{"formula": "Sr-Cu compound SrCu", "sg": "R-3m", "xc": "DFT (LDA)", "remark": "doubtful", "avg. Fermi velocity vF [10⁵ m/s]": 4.424}
{"formula": "AgMnSe2 (silver manganese selenide)", "sg": "P-3m1", "xc": "DFT-HSE06", "magnetic moment per atom [μB/atom]": 1.00}